DFT results

SrAl12 (I4/mmm); r2SCAN; unscreened plasma energy of free electrons: 7.27 eV; least unscreened plasma energy over polarisations: 6.97 eV; lowest plasmon: 14.56 eV; plasmonic quality −ε1/ε2 at 633 nm: 1.3; sunlight absorbed by an opaque piece: 15 %; daylight through a 10 nm film: 9 %
Al$_2$NiSi (P$\bar{3}$m1); r2SCAN; nearest neighbours (Ni–Si): 2.26 Å; nearest neighbours (Ni–Al): 2.44 Å